DFT results

[PBEsol on HSE06 geometries] 4H-SiC, vanadium incorporated on the Si sublattice next to Cl incorporated on the C sublattice, 4H polytype, charge 0, spin 1, on the quasi-cubic site of C and the quasi-cubic site of Si, about Cs symmetry, nucleus: Si with 4 C at 1.84 to 1.90 Å, 3.16 Å from the atom with the most spin, mean of 4 alike: local spin population from Voronoi analysis = 0.009 electrons
[PBEsol on HSE06 geometries] diamond cubic Si, Rhᵢ center, charge +1, spin 1, about Td symmetry, nucleus: Rh with 10 Si at 2.45 to 2.75 Å, part of the defect and with the most spin (remark: not a gapped ground state in this method): local spin population from Voronoi analysis = 0.385 electrons
[DFT-HSE06] wurtzite AlN (space group No. 186), V_N-Sc_Al complex, charge +2, spin 1/2, about Cs symmetry, nucleus: Sc with 3 N at 2.01 to 2.06 Å, part of the defect and with the most spin: local spin population from Voronoi analysis = 0.243 electrons, Ns↑ − Ns↓ in the atom's PAW sphere = 0.016 electrons, local p-channel spin population (PAW-sphere projection) = 0.025 electrons, integrated d spin density inside the atomic PAW sphere = 0.072 electrons
[PBEsol on HSE06 geometries] HfZrO₄ (space group No. 7), Ta_Hf-N_O complex, polar orthorhombic phase, Hf and Zr in alternate (001) planes, charge -1, spin 1/2, on the O site with 2 Hf and 2 Zr at a mean 2.19 Å, about C1 symmetry, nucleus: Ta with 1 N at 2.03 Å and 6 O at 2.06 to 2.35 Å, part of the defect and with the most spin: local spin population from Voronoi analysis = 0.474 electrons
[DFT-HSE06] zircon (ZrSiO₄), V_O-V_O complex, charge +1, spin 1/2, about C2v symmetry, nucleus: Si with 4 O at 1.63 to 1.65 Å, 5.47 Å from the atom with the most spin, mean of 2 alike: local spin population from Voronoi analysis = 0.003 electrons, Ns↑ − Ns↓ in the atom's PAW sphere = 0.001 electrons, local p-channel spin population (PAW-sphere projection) = 0.001 electrons, integrated d spin density inside the atomic PAW sphere = 0.001 electrons
[PBEsol on HSE06 geometries] ferroelectric orthorhombic HfO₂, Si_Hf-N_O complex, charge 0, spin 1/2, on the O site with 3 Hf at a mean 2.10 Å, about C1 symmetry, nucleus: Hf with 6 O at 2.10 to 2.22 Å and 1 N at 2.24 Å, 2.24 Å from the atom with the most spin (remark: this charge is never the stable one; the electron may be partly the host's own): local spin population from Voronoi analysis = -0.001 electrons
[DD-PBE0 on HSE06 geometries] hafnon (HfSiO₄), V_O-Ti_Hf complex, charge +1, spin 1/2, about Cs symmetry, nucleus: Si with 4 O at 1.62 to 1.63 Å, 3.46 Å from the atom with the most spin: local spin population from Voronoi analysis = 0.002 electrons
[r²SCAN on HSE06 geometries] zinc-blende SiGe (space group F-43m), Sn on Ge's site next to interstitial H, an ordered alloy, charge 0, spin 1/2, about C3v symmetry, nucleus: Si with 1 H at 1.56 Å, 3 Ge at 2.39 Å and 1 Sn at 2.85 Å, 2.85 Å from the atom with the most spin (remark: this charge is never the stable one; sensitive to the k-mesh): local spin population from Voronoi analysis = 0.045 electrons
[DFT-HSE06] monoclinic ZrO2 (space group P21/c), Ca on Zr's site next to F on O's site, charge 0, spin 1/2, on the O site with 3 Zr at a mean 2.09 Å, about C1 symmetry, nucleus: F with 2 Zr at 2.11 to 2.25 Å and 1 Ca at 2.23 Å, part of the defect, 2.95 Å from the atom with the most spin (remark: this charge is never the stable one): local spin population from Voronoi analysis = 0.000 electrons
[PBEsol on HSE06 geometries] diamond-cubic Ge (space group Fd-3m), C on Ge's site next to a vacancy of Ge, at the measured lattice, charge -3, spin 1/2, about Cs symmetry, nucleus: Ge with 4 Ge at 2.44 to 2.48 Å, 3.55 Å from the atom with the most spin: local spin population from Voronoi analysis = 0.030 electrons
[PBEsol on HSE06 geometries] rutile SnO2 (space group P42/mnm), Mo on Sn's site, charge 0, spin 1, about C2h symmetry, nucleus: Sn with 6 O at 2.06 to 2.08 Å, 3.2 Å from the atom with the most spin, mean of 2 alike (remark: not a gapped ground state in this method): local spin population from Voronoi analysis = 0.021 electrons
[r²SCAN on HSE06 geometries] cubic diamond (C), Pt_C center, charge -1, spin 3/2, about Td symmetry, nucleus: Pt with 4 C at 1.88 Å, part of the defect and with the most spin: local spin population from Voronoi analysis = 0.852 electrons
[PBEsol on HSE06 geometries] zinc-blende GaP (space group F-43m), Zn on Ga's site next to a vacancy of P, charge +1, spin 1/2, about C3v symmetry, nucleus: Ga with 4 P at 2.36 to 2.39 Å, 3.68 Å from the atom with the most spin, mean of 6 alike (remark: this charge is never the stable one): local spin population from Voronoi analysis = 0.008 electrons
[r²SCAN on HSE06 geometries] alpha-Al2O3 (space group R-3c), Cl on O's site next to Zr on Al's site, charge 0, spin 1, about C1 symmetry, nucleus: Zr with 5 O at 2.11 to 2.31 Å and 1 Cl at 2.35 Å, part of the defect and with the most spin (remark: the ground state is unsure): local spin population from Voronoi analysis = 1.266 electrons
[r²SCAN on HSE06 geometries] beta-Si3N4 (space group P63/m), Bi on Si's site, charge 0, spin 1/2, about Cs symmetry, nucleus: Si with 4 N at 1.69 to 1.76 Å, 1.69 Å from the atom with the most spin, mean of 2 alike (remark: this charge is never the stable one): local spin population from Voronoi analysis = 0.003 electrons
[DFT-HSE06] rutile TiO2 (space group P42/mnm), Cr on Ti's site, charge 0, spin 1, about C2 symmetry, nucleus: Ti with 6 O at 1.92 to 2.05 Å, 3.52 Å from the atom with the most spin, mean of 4 alike: local spin population from Voronoi analysis = 0.007 electrons, integrated d spin density inside the atomic PAW sphere = 0.007 electrons